Computed values

According to r²SCAN molecular dynamics, the Ga recoil in GaN (gallium nitride) [P6₃mc] (wurtzite lattice, 4 N nearest neighbours, simulation cell of 192 atoms at 0 K, initial velocity at roughly 3° to [11-20] and 33° to the direction towards a bonded neighbour, along a line passing 0.2 Å from the Ga atom 3.2 Å in front, a single 74 eV recoil event) (remark: the pseudopotentials are a few % off in the closest collision) has a kinetic energy of the struck atom (at 57.84 fs) of 1.13 eV, a kinetic energy of the struck atom (at 85.84 fs) of 0.17 eV, a kinetic energy of the struck atom (at 129.03 fs) of 0.41 eV, a kinetic energy of the struck atom (at 193.81 fs) of 1.53 eV, a kinetic energy of the struck atom (at 290.8 fs) of 0.28 eV and a kinetic energy of the struck atom (at 434.26 fs) of 0.36 eV. At the r²SCAN molecular dynamics level, a recoiling Te atom in Sb2Te3 (tetradymite structure, bonded to 3 Sb, 140-atom cell at 0 K, at r2SCAN+rVV10's lattice, kicked along [0.93 -1 0.07 0.06], 19° from pointing at a bonded neighbour, on a line that passes 1.0 Å from the Sb atom 2.8 Å ahead, one trajectory after a recoil of 18.8 eV) shows a kinetic energy of the struck atom (at 886.4 fs) of 0.08 eV. According to r²SCAN molecular dynamics, the Si recoil in SiC (silicon carbide) [P6₃mc] (4H stacking, struck atom on one of the non-equivalent sites with 4 C first neighbours, 0 K cell of 192 atoms, knock-on direction [1 -0.61 -0.39 0.7], tilted 33° from the vector to a bonded neighbour, Si atom 3.0 Å ahead along the recoil line and 0.7 Å off it, individual trajectory with 81 eV initial kinetic energy) has a kinetic energy of the struck atom (at 36.33 fs) of 0.31 eV, a kinetic energy of the struck atom (at 55.3 fs) of 0.20 eV, a kinetic energy of the struck atom (at 81.65 fs) of 0.09 eV, a kinetic energy of the struck atom (at 123.23 fs) of 0.67 eV, a kinetic energy of the struck atom (at 183.44 fs) of 7.34 eV and a kinetic energy of the struck atom (at 276.44 fs) of 0.51 eV. At the r²SCAN molecular dynamics level, a recoiling O atom in Si2N2O (sinoite structure, axes c < b < a, bonded to 2 Si, 200-atom cell at 0 K, kicked about 3° off [001], 79° from pointing at a bonded neighbour, on a line that passes 0.2 Å from the O atom 4.8 Å ahead, one trajectory after a recoil of 17.2 eV) (remark: may be off, as a trajectory didn't conserve energy well) shows a kinetic energy of the struck atom (at 314.87 fs) of 0.30 eV. At the r²SCAN molecular dynamics level, the W recoil in WSe₂ (tungsten diselenide) (2H polytype, coordinated by 6 Se, 150-atom supercell, T = 0 K, r2SCAN+rVV10 lattice parameters, recoil direction about 3° from [0001] and 48° from the direction to a bonded neighbor, impact parameter 0.2 Å with the Se atom 4.9 Å ahead, single trajectory at a recoil energy of 17.2 eV) shows a kinetic energy of the struck atom (at 10.65 fs) of 14.69 eV, a kinetic energy of the struck atom (at 13.51 fs) of 13.35 eV, a kinetic energy of the struck atom (at 19.72 fs) of 10.12 eV, a kinetic energy of the struck atom (at 31.16 fs) of 5.38 eV, a kinetic energy of the struck atom (at 45.78 fs) of 2.71 eV and a kinetic energy of the struck atom (at 67.23 fs) of 1.50 eV. At the r²SCAN molecular dynamics level, the Mo recoil in MoS₂ (molybdenum disulphide) (2H phase, CN = 6 (S), 150-atom supercell, T = 0 K, r2SCAN+rVV10 lattice parameters, v₀ ∥ [-1 0.73 0.27 -0.02], 55° from a bond axis, miss distance 0.8 Å to the Mo atom 3.1 Å ahead, single MD trajectory, 42.8 eV PKA) shows a kinetic energy of the struck atom (at 6.13 fs) of 39.23 eV, a kinetic energy of the struck atom (at 10 fs) of 35.01 eV, a kinetic energy of the struck atom (at 14.1 fs) of 30.93 eV, a kinetic energy of the struck atom (at 20.09 fs) of 22.60 eV, a kinetic energy of the struck atom (at 29.91 fs) of 9.34 eV and a kinetic energy of the struck atom (at 46.35 fs) of 2.82 eV. At the r²SCAN molecular dynamics level, the P recoil in GaP (gallium phosphide) [F-43m] (single 15.7 eV recoil event in a 144-atom cell at 0 K, 4-fold Ga coordination, launched ~3° from [110] and 33° from the vector to a bonded neighbour, initial line of flight passing 0.2 Å from the P atom 3.9 Å ahead) shows a kinetic energy of the struck atom (at 437.97 fs) of 0.40 eV and a kinetic energy of the struck atom (at 650.37 fs) of 0.02 eV.